Computed values

Formula, Space group, System, Method, E(ε) − E(0) [meV/atom], Average in-plane stress (tensile positive) [GPa]
PtS, P42/m, (100)-plane biaxial strain: -1%, PBEsol, 2.371, -2.229
BaSrTi2O6, P4/mmm, +1.6% biaxial strain in the (001) plane, rigid-ion Morse (force field), 4.429, 3.466